Calculated properties

1. monoclinic MoO₈WZr (space group Cc): r²SCAN mean distance from Mo to its 5 nearest neighbours 1.880 Å, mean distance from W to its 5 nearest neighbours 1.885 Å